{"compound": "thermal ALD of RhSi on Si-terminated MnP-type RhSi(011) (axes b < a < c) from Rh(acac)(CO)2, then Si3H8", "system": "doses: 10 Pa for 2 s then 100 Pa for 10 s, with 5 s purges, acac: acetylacetonate", "method": "a mean-field microkinetic model on RPBE//rev-vdW-DF2 (worse than guessing on published processes)", "remark": "this model missed its lab check; growth from the precursor alone may be false; the precursor already loosens a ligand as it lands; the model has no sink for the precursor's carbon, so any that stays limits growth; saturation is unsure, as dense layers rebuild the surface; no growth of RhSi, with solid SiO2 favoured; that may be false, as this functional puts deposition too far uphill", "net Rh growth per cycle at 100 °C [atoms/nm²]": 0.016, "net Si growth per cycle at 100 °C [atoms/nm²]": 0.016}